gaseous SiF(OEt), name: ethoxofluorosilicon
functional: G0W0@ωB97X-D3(BJ)//ωB97X-D3(BJ)
remark: not checked against measurements
negative of the energy of occupied level 12 relative to vacuum, counted from the highest, degenerate levels grouped: 21.2 eV
negative of the energy of occupied level 13 relative to vacuum, counted from the highest, degenerate levels grouped: 24.7 eV
negative of the energy of occupied level 14 relative to vacuum, counted from the highest, degenerate levels grouped: 31.5 eV
negative of the energy of occupied level 15 relative to vacuum, counted from the highest, degenerate levels grouped: 36.7 eV